First-principles data

Q: What does PBE-1/2 on Cu 3d and S 3p give for spinel CuInSnS4 in Imma, No. 74 (shells: Cu 3d S 3p)?
A: The difference between the minimum direct gap and the fundamental gap in PBE-1/2 applied to Cu 3d and S 3p is 0.07 eV.